Computed values

Q: What does PBEsol give for Nb substituting for Ta in TaIr (I41/amd) (1 in 18)?
A: The substitution energy E_sub is 0.13 eV.

Task: estimate the MS1 result for a neutral Y-site vacancy (V_Y) in Y3IrRhPtZn3 (P3) (27-atom supercell, elemental reference states) (remark: doubtful: it includes the strain energy of another functional's geometry).
Answer: formation enthalpy 4.09 eV

Q: What does HSE12 give for CuPbAsO4 (P-1)?
A: The calculated maximum gap around the Fermi energy is 3.722 eV and the calculated energy gap between occupied and unoccupied states is 3.722 eV.

Task: estimate the r²SCAN result for NiBiTe (Pmn21).
Answer: electronic DOS in a window of about ±0.4 eV centered on the Fermi energy 0.514 states/eV per atom